{"formula": "NiFe (112̄0) surface", "sg": "R3̄m", "case": "6.3 Å film", "xc": "DFT-r2SCAN", "work function φ [eV]": 4.06}